With r2SCAN+rVV10, we obtain for CaPb2Cl6 [Immm] a lowest optical phonon frequency of 37 1/cm and a frequency of the highest phonon mode of 238 1/cm. Calculations on cubic PbI2 [Fd-3m, cubic] with r2SCAN+rVV10 yield a lowest optical phonon frequency of 23 1/cm and a frequency of the highest phonon mode of 123 1/cm.